DFT results

Formula  Symmetry  Case  Method  Remark  Result
GaAl3N4  Pmn21  point defect Si_Ga  r2SCAN with HSE06 band edges  -  (+1/0) donor level above the valence band 4.91 eV; (+1/0) donor level below the conduction band 0.06 eV
germanium diselenide  Fdd2  point defect Al_Ge, at (0, 0, 0), Wyckoff 8a  hybrid DFT (HSE06)  further charges may be stable  (0/-1) acceptor level above the valence band 0.54 eV; (0/-1) acceptor level below the conduction band 1.94 eV
C12H18Br4  Cc  point defect S_Br, at (0.29, 0.46, 0.64), Wyckoff 4a  r2SCAN+rVV10 with HSE06 band edges  -  (+1/0) donor level above the valence band 0.03 eV; (+1/0) donor level below the conduction band 5.33 eV; (0/-1) acceptor level above the valence band 2.78 eV; (0/-1) acceptor level below the conduction band 2.57 eV
Ca3SiO  Imma  point defect Cl_O  hybrid DFT (HSE06)  -  (+1/0) donor level above the valence band 0.59 eV; (+1/0) donor level below the conduction band 0.00 eV